First-principles data

Hf5RuZn4 (#123), titanium-on-hafnium substitution (site 1 of 3), 1/20 substitution
functional: HSE
remark: doubtful: it includes the strain energy of another functional's geometry
substitution energy: 0.10 eV

Hg4Zn3Te7 (Cm), In substituting for Hg (site 4 of 4), 1 in 12
functional: r²SCAN+D3(BJ)
remark: doubtful
substitution energy: 0.07 eV